{"compound": "Nb₂TcSe (niobium technetium selenide)", "space_group": "P4/nmm", "method": "r²SCAN", "calculated density [g cm⁻³]": 8.31, "atomization energy per atom [eV atom⁻¹]": 5.88, "DOS at the Fermi level [per eV per atom]": 0.78}
{"compound": "MnFe₃Ni₄ intermetallic", "space_group": "I4/mmm", "method": "r²SCAN", "calculated density [g cm⁻³]": 8.28, "energy relative to the most stable decomposition products [meV/atom]": 46, "atomization energy per atom [eV atom⁻¹]": 4.57, "DOS at the Fermi level [per eV per atom]": 0.64}
{"compound": "ZrTcGe (zirconium technetium germanide)", "space_group": "P4/nmm", "method": "r²SCAN", "calculated density [g cm⁻³]": 8.33, "atomization energy per atom [eV atom⁻¹]": 5.84, "DOS at the Fermi level [per eV per atom]": 0.777}
{"compound": "CoFe3Rh8O16", "space_group": "P-4m2", "method": "r2SCAN+U", "calculated density [g cm⁻³]": 6.90, "energy relative to the most stable decomposition products [meV/atom]": 35}
{"compound": "O4 Sb1 Sc1", "space_group": "P4̄2₁m", "method": "r²SCAN", "calculated density [g cm⁻³]": 5.41, "atomization energy per atom [eV atom⁻¹]": 5.54}
{"compound": "C", "space_group": "Immm", "lab value": "density 2.25 g/cm³ (3D-polymerized body-centred orthorhombic, phase C, polycrystal, quenched from 13 GPa, 670 K, direct density measurement); C (diamond, Fd-3m): cohesive energy 7.36 eV per atom", "method": "r2SCAN+rVV10", "calculated density [g cm⁻³]": 1.95, "energy relative to the most stable decomposition products [meV/atom]": 426, "atomization energy per atom [eV atom⁻¹]": 7.28}
{"compound": "Mg₄RhPd₆As₆ (magnesium rhodium palladium arsenide)", "space_group": "Im3̄m", "method": "r²SCAN", "calculated density [g cm⁻³]": 7.67, "energy relative to the most stable decomposition products [meV/atom]": 27, "atomization energy per atom [eV atom⁻¹]": 3.76, "DOS at the Fermi level [per eV per atom]": 0.34}
{"compound": "ThRu₂P₂ (thorium ruthenium phosphide)", "space_group": "Pnma", "method": "r²SCAN", "calculated density [g cm⁻³]": 10.03, "energy relative to the most stable decomposition products [meV/atom]": -32, "atomization energy per atom [eV atom⁻¹]": 6.20}
{"compound": "CuAuAl2Te4", "space_group": "I-42m", "method": "r2SCAN+rVV10", "calculated density [g cm⁻³]": 6.06, "energy relative to the most stable decomposition products [meV/atom]": 37, "atomization energy per atom [eV atom⁻¹]": 3.52}
{"compound": "Mn₄N₃ (manganese nitride)", "space_group": "I4/mmm", "method": "r²SCAN", "calculated density [g cm⁻³]": 6.14, "energy relative to the most stable decomposition products [meV/atom]": 27, "atomization energy per atom [eV atom⁻¹]": 4.46, "DOS at the Fermi level [per eV per atom]": 0.34}
{"compound": "Mg5Al16O3", "space_group": "I4/mmm", "method": "r²SCAN", "calculated density [g cm⁻³]": 2.77, "energy relative to the most stable decomposition products [meV/atom]": 79, "atomization energy per atom [eV atom⁻¹]": 3.77, "DOS at the Fermi level [per eV per atom]": 0.31}
{"compound": "TiNi₄H (titanium nickel hydride)", "space_group": "P4/mmm", "method": "r²SCAN", "calculated density [g cm⁻³]": 8.11, "energy relative to the most stable decomposition products [meV/atom]": 17, "atomization energy per atom [eV atom⁻¹]": 4.57, "DOS at the Fermi level [per eV per atom]": 0.16}
{"compound": "Ge1 S4 Sc5", "space_group": "I4/m", "method": "r²SCAN", "calculated density [g cm⁻³]": 3.85, "energy relative to the most stable decomposition products [meV/atom]": 5, "atomization energy per atom [eV atom⁻¹]": 5.49, "DOS at the Fermi level [per eV per atom]": 0.41}
{"compound": "Br2 P1 Tb2", "space_group": "P3̄m1", "method": "r²SCAN", "calculated density [g cm⁻³]": 5.99, "energy relative to the most stable decomposition products [meV/atom]": -86, "DOS at the Fermi level [per eV per atom]": 0.25}
{"compound": "Y4Rh7As6", "space_group": "Im-3m", "method": "r²SCAN", "calculated density [g cm⁻³]": 8.67, "energy relative to the most stable decomposition products [meV/atom]": 8, "atomization energy per atom [eV atom⁻¹]": 5.32, "DOS at the Fermi level [per eV per atom]": 0.40}
{"compound": "PdCrNbO₆ (palladium chromium niobium oxide)", "space_group": "P4̄2₁m", "method": "r²SCAN", "calculated density [g cm⁻³]": 5.94, "energy relative to the most stable decomposition products [meV/atom]": 55, "atomization energy per atom [eV atom⁻¹]": 5.40}
{"compound": "Zn2AuGaSe4", "space_group": "I-42m", "method": "r²SCAN", "calculated density [g cm⁻³]": 6.28, "energy relative to the most stable decomposition products [meV/atom]": 62, "atomization energy per atom [eV atom⁻¹]": 3.03}
{"compound": "Mg4 N12 P6 Te1", "space_group": "P1", "method": "r²SCAN", "calculated density [g cm⁻³]": 3.30, "energy relative to the most stable decomposition products [meV/atom]": 148, "atomization energy per atom [eV atom⁻¹]": 4.59}
{"compound": "Sb1 Si1 Te3", "space_group": "R3̄", "method": "r2SCAN+rVV10", "calculated density [g cm⁻³]": 5.46, "energy relative to the most stable decomposition products [meV/atom]": -37, "atomization energy per atom [eV atom⁻¹]": 3.16}
{"compound": "Al3 Be1 Co4 Fe4 Si4", "space_group": "P4̄3m", "method": "r²SCAN", "calculated density [g cm⁻³]": 6.66, "energy relative to the most stable decomposition products [meV/atom]": 16, "atomization energy per atom [eV atom⁻¹]": 4.82, "DOS at the Fermi level [per eV per atom]": 0.13}
{"compound": "Hg1 Na2 S4 Si1", "space_group": "I4̄", "method": "r2SCAN+rVV10", "calculated density [g cm⁻³]": 3.52, "energy relative to the most stable decomposition products [meV/atom]": 35, "atomization energy per atom [eV atom⁻¹]": 3.44}
{"compound": "CdPbP₈ (cadmium lead phosphide)", "space_group": "P4/nmm", "method": "r²SCAN", "calculated density [g cm⁻³]": 4.00, "atomization energy per atom [eV atom⁻¹]": 3.18}
{"compound": "InAl₃As₄ (indium aluminum arsenide)", "space_group": "R3m", "method": "r2SCAN+rVV10", "calculated density [g cm⁻³]": 4.29, "energy relative to the most stable decomposition products [meV/atom]": 20, "atomization energy per atom [eV atom⁻¹]": 3.79}
{"compound": "vanadium difluoride", "space_group": "Pbca", "lab value": "VF2 (tetragonal, P42/mnm): density 3960 kg/m³", "method": "r²SCAN", "calculated density [g cm⁻³]": 4.26, "energy relative to the most stable decomposition products [meV/atom]": 30, "atomization energy per atom [eV atom⁻¹]": 5.16}
{"compound": "CuBe₄ intermetallic", "space_group": "R3̄m", "method": "r²SCAN", "calculated density [g cm⁻³]": 3.86, "atomization energy per atom [eV atom⁻¹]": 3.87, "DOS at the Fermi level [per eV per atom]": 0.138}
{"compound": "Al2 As2 Mo1 S2", "space_group": "R3m", "method": "r²SCAN", "calculated density [g cm⁻³]": 4.16, "energy relative to the most stable decomposition products [meV/atom]": 45, "atomization energy per atom [eV atom⁻¹]": 4.26}
{"compound": "ZnAl₂B₆ (zinc aluminum boride)", "space_group": "P6/mmm", "method": "r2SCAN+rVV10", "calculated density [g cm⁻³]": 3.95, "energy relative to the most stable decomposition products [meV/atom]": 83, "atomization energy per atom [eV atom⁻¹]": 5.18, "DOS at the Fermi level [per eV per atom]": 0.10}
{"compound": "K₂Cu₄O₃ (potassium copper oxide)", "space_group": "I4/mmm", "method": "r2SCAN+U", "calculated density [g cm⁻³]": 4.16, "energy relative to the most stable decomposition products [meV/atom]": 66}
{"compound": "SrCaN₄ (strontium calcium nitride)", "space_group": "P4/mmm", "method": "r²SCAN", "calculated density [g cm⁻³]": 3.57, "energy relative to the most stable decomposition products [meV/atom]": 27, "atomization energy per atom [eV atom⁻¹]": 4.46, "DOS at the Fermi level [per eV per atom]": 0.06}
{"compound": "diarsenic trisulfide", "space_group": "Pna2₁", "lab value": "As2S3 (orpiment, P21/c): density 3.5 g/cm³; As2S3 (phase not stated): cohesive energy 3.32 eV per atom (heats of formation)", "method": "r2SCAN+rVV10", "calculated density [g cm⁻³]": 3.27, "energy relative to the most stable decomposition products [meV/atom]": 11, "atomization energy per atom [eV atom⁻¹]": 3.23}
{"compound": "trifluorosulfonium tetrafluoroborate", "space_group": "P6₃mc", "method": "r2SCAN+rVV10", "calculated density [g cm⁻³]": 2.11, "energy relative to the most stable decomposition products [meV/atom]": 21, "atomization energy per atom [eV atom⁻¹]": 4.06}
{"compound": "Y₆Al₂O (yttrium aluminum oxide)", "space_group": "Fm3̄m", "method": "r²SCAN", "calculated density [g cm⁻³]": 4.58, "atomization energy per atom [eV atom⁻¹]": 4.72, "DOS at the Fermi level [per eV per atom]": 0.77}